Simulation summary

Q: What does revTPSS give for CoPt (space group Pm-3m)?
A: The magnetization M is 1.18 μB per atom.
In the lab, CoPt (CuAu type, P4/mmm) shows a saturation moment per atom of 1 μB (0 K, ordered state).